DFT results

amorphous InGaZnO4 of low density (4.75 g/cm³), O atom (neighbours Zn at 1.89 Å (which has 4 O), In at 2.07 Å (5 O), In at 2.23 Å (5 O)), defect-free, quenched sample 6, 1 eV broadening, energy scale calibrated to ZnO's measured peak by LAK with a full core hole on r2SCAN geometries (remark: such values missed their lab check; a learned potential made the glass) => O K-edge absorption onset at a cross section of 0.25 Mb 530.82 eV, O K-edge XAS centroid (528–548 eV) 538.06 eV, O K-edge XAS peak position (1st of 4 peaks) 532.3 eV, absorption peak position E_peak at the O K edge (peak 2 of 4) 533.9 eV, energy of the 3rd of 4 peaks in the O K-edge XAS spectrum 537.8 eV, O K-edge NEXAFS peak position (4th of 4) 545.2 eV